LDA gives a substitutional Cl impurity at the Br site (ClBr) in potassium bromide (Pm-3m, #221) (1 of 16 replaced) a calculated largest energy gap near the Fermi level of 3.722 eV and a calculated HOMO-LUMO gap of 3.722 eV. When undoped KBr (NaCl structure, Fm-3m) is measured, the band gap is 7.5 eV (approximate value).

HSE06@PBE predicts that KSbS2(001) surface (C2/c, #15) (11.9 Å slab) has an E_vac − E_CBM of 3.08 eV.

PBE gives a neutral vacancy on the Sb sublattice (VSb) in Pd2BiSb (P-6m2, #187) (relative to the pure elements, supercell of 32 atoms) an E_form of 1.64 eV.

PET-OMat-S+D3(BJ) (machine-learned potential) gives ordered GaSb0.2P0.6As0.2 (P1, #1) a v_L (polycrystal) of 5.173 km s⁻¹, a v_t (polycrystal) of 3.011 km s⁻¹ and a Debye temperature Θ_D from the average sound velocity of 353.9 K.

GFN1-xTB (tight binding) predicts that In4AsP2N (P-42m, #111) has a G_Hill of 19.67 GPa, an E_VRH of 53.51 GPa, a highest Γ-point phonon frequency of the simulation cell of 377.4 cm^-1, an alloy formation enthalpy from the P-43m parent compounds In4AsP3 and In4AsN3 of 5.193 meV per atom, a Poisson's ratio from the Hill-averaged bulk and shear moduli of 0.360 and a Vickers hardness (empirical model) of 2.970 GPa.

PBE gives LiCa2Mg (Fm-3m, #225) a formation energy from the elements of -0.03 eV atom⁻¹.

HSE06+D3(BJ) predicts that ordered Si0.5Ge0.5O2 (I-4m2, #119) has a calculated VBM–CBM gap of 6.05 eV.

r2SCAN gives ordered Sn0.5Ge0.25Si0.25(11-20) surface (R3m, #160) (4.2 Å film with H-terminated surfaces) a valence band maximum below the vacuum level of 5.14 eV.

MACE-MPA-0 (machine-learned potential) gives ordered Sn0.5Ge0.5 (I-4m2, #119) a volume of 23.7 A^3/atom.

PBE predicts that the (11-20) surface of Al4P2AsSb (R3m) (4.1 Å film) has a valence band maximum below the vacuum level of 5.64 eV.

WC gives the (110) surface of CsCl-type LiHg (Pm-3m) (9.2 Å film) an electronic DOS in a window of about ±0.2 eV centered on the Fermi energy of 0.375 states/eV per atom.

MACE-MPA-0 (machine-learned potential) predicts that GeAs3 (Im-3m, #229) has a K_0 of 78 GPa.

PBE predicts that P substituting for Si (next to 1 C) in CSi3 (R3m) (1 in 21) has an a-axis lattice constant of 3.406 Å, a lattice constant c of 17.65 Å, an average nearest-neighbor distance at the doped site of 1.895 Å and a relative change in mean atomic volume of -0.170 %.

PET-OMat-S (machine-learned potential) gives ScCuTe2(11-20) surface (P3m1, #156) (8.5 Å slab) a specific surface energy of 0.36 J m⁻².

PBEsol gives α-manganese(II) telluride(11-20) surface (P6_3/mmc, #194) (6.3 Å slab) (remark: not the ground state) an electronic DOS in a window of about ±0.4 eV centered on the Fermi energy of 0.650 states/eV per atom, a spin polarization near E_F of -2.97 % and a highest spin moment of any atom of 3.942 μB.

LDA predicts that the (11-20) surface of MgCdTe2 (P3m1) (9.1 Å film) has an E_vac − E_CBM of 3.87 eV.